Calculated properties

1. bismuth germanate (Bi4Ge3O12) (#220), germanium vacancy (VGe): r2SCAN with HSE06 band edges E(4+/3+) - E_VBM 0.13 eV, E_CBM - E(4+/3+) 4.83 eV, E(3+/+) - E_VBM 1.39 eV, E_CBM - E(3+/+) 3.57 eV, E(+/0) - E_VBM 1.52 eV, E_CBM - E(+/0) 3.43 eV